Simulation summary

Crystal	Case	Theory	Remark	Result
bare TiN(100)	inhibitor layer of HCOOH (bound by HCOOH → CHO2* + ½ H2), 1.78 nm² cell	r²SCAN+rVV10	this method missed its lab check on layers' densities and losses; its electronic state is in doubt	areal density at saturation (limit: no sites left, or further molecules bound more than 1.5 eV less strongly than the first) 5.6 molecules per nm²
bare TiSi2 (C54) (001)	inhibitor layer of butanal (bound by butanal → C4H7O* + H*), 1.57 nm² cell	r²SCAN+rVV10	this method missed its lab check on layers' densities and losses; the slab has a lower form	areal density at saturation (limit: no sites left, or further molecules bound more than 1.4 eV less strongly than the first) 3.8 molecules per nm²
amorphous Al2O3 with 7.2 OH/nm²	inhibitor layer of isopropanol (bound by iPrOH + OH* → C3H7O* + H2O), 1.11 nm² cell	ωB97M-V//r²SCAN+rVV10	r2SCAN+rVV10 missed its lab check on layers' densities and losses; one patch of a glass that a learned potential made; the slab has a lower form	areal density at saturation (limit: no sites left, or further molecules bound more than 0.6 eV less strongly than the first) 3.6 molecules per nm²
amorphous SiO2 with 4.1 OH/nm²	inhibitor layer of HCOOH (bound by HCOOH + OH* → CHO2* + H2O), 1.45 nm² cell	HSE06-D3(BJ)//r²SCAN+rVV10	r2SCAN+rVV10 missed its lab check on layers' densities and losses; one patch of a glass that a learned potential made; the full layer is unfavourable at 200 °C and 100 Pa; the slab has a lower form	areal density at saturation (limit: no sites left, or further molecules bound more than 0.6 eV less strongly than the first) 4.1 molecules per nm²
amorphous HfO2 with 6.7 OH/nm²	inhibitor layer of imidazole (bound by imidazole + OH* → C3H3N2* + H2O), 1.19 nm² cell	HSE06-D3(BJ)//r²SCAN+rVV10	r2SCAN+rVV10 missed its lab check on layers' densities and losses; one patch of a glass that a learned potential made; the full layer is unfavourable at 200 °C and 100 Pa	areal density at saturation (limit: no sites left, or further molecules bound more than 0.5 eV less strongly than the first) 2.5 molecules per nm²
bare Mo(110)	inhibitor layer of butylamine (bound by BuNH2 → C4H10N* + ½ H2), 1.54 nm² cell	optB88-vdW//r²SCAN+rVV10	r2SCAN+rVV10 missed its lab check on layers' densities and losses	areal density at saturation (limit: no sites left, or further molecules bound more than 1.2 eV less strongly than the first) 5.9 molecules per nm²
W(110) surface covered by half a monolayer of oxygen on triply coordinated sites in a (2×1) pattern	inhibitor layer of (dimethylamino)trimethylsilane (bound by SiMe3(NMe2) → SiC3H9* + C2H6N*), 1.70 nm² cell	r²SCAN+rVV10	this method missed its lab check on layers' densities and losses; sensitive to the site	areal density at saturation (limit: no sites left, or further molecules bound more than 0.8 eV less strongly than the first) 1.2 molecules per nm²
bare Cu(111)	inhibitor layer of pentanenitrile (bound by BuCN → C5H8N* + ½ H2), 1.48 nm² cell	r²SCAN+rVV10	this method missed its lab check on layers' densities and losses; the full layer is unfavourable at 200 °C and 100 Pa; this layer may not form	areal density at saturation (limit: no sites left, or further molecules bound more than 0.5 eV less strongly than the first) 6.1 molecules per nm²
bare Ru(0001) surface	inhibitor layer of benzenethiol (bound by PhSH → C6H5* + S* + ½ H2), 1.57 nm² cell	r²SCAN+rVV10	this method missed its lab check on layers' densities and losses; the first product reacted further; this form may be reached only by further steps	areal density at saturation (limit: no sites left, or further molecules bound more than 2.0 eV less strongly than the first) 1.9 molecules per nm²
amorphous WO3, OH coverage 4.1 nm⁻² (native WOx model)	inhibitor layer of acetylacetone (enol) (bound by Hacac → C5H7O2* + H*), 1.46 nm² cell	r²SCAN+rVV10	this method missed its lab check on layers' densities and losses; one more molecule would fit; one patch of a glass that a learned potential made; this layer may not form	areal density at saturation (limit: no sites left, or further molecules bound more than 0.5 eV less strongly than the first) 0.7 molecules per nm²
Co native oxide surface model: wurtzite CoO(0001), 5.7 OH/nm², all bridging	inhibitor layer of (dimethylamino)trimethylsilane (bound by SiMe3(NMe2) + H* → SiC3H9* + C2H7N), 1.40 nm² cell	HSE06-D3(BJ)//r²SCAN+rVV10	r2SCAN+rVV10 missed its lab check on layers' densities and losses; this layer may not form	areal density at saturation (limit: no sites left, or further molecules bound more than 0.5 eV less strongly than the first) 2.8 molecules per nm²
a-Si3N4 with 4.3 NH2/nm² and 4.3 NH/nm²	inhibitor layer of CF3COOH (bound by CF3COOH + NH2* → C2O2F3* + NH3), 1.16 nm² cell	ωB97M-V//r²SCAN+rVV10	r2SCAN+rVV10 missed its lab check on layers' densities and losses; one patch of a glass that a learned potential made; the slab has a lower form	areal density at saturation (limit: no sites left, or further molecules bound more than 0.7 eV less strongly than the first) 3.4 molecules per nm²
disordered RuO2 layer on Ru(0001), with 3.8 OH per nm² (a model of ruthenium's native oxide)	inhibitor layer of (dimethylamino)trimethylsilane (bound by SiMe3(NMe2) + H* → SiC3H9* + C2H7N), 1.57 nm² cell	optB88-vdW//r²SCAN+rVV10	r2SCAN+rVV10 missed its lab check on layers' densities and losses; its electronic state is in doubt; one patch of a glass that a learned potential made	areal density at saturation (limit: no sites left, or further molecules bound more than 0.7 eV less strongly than the first) 2.5 molecules per nm²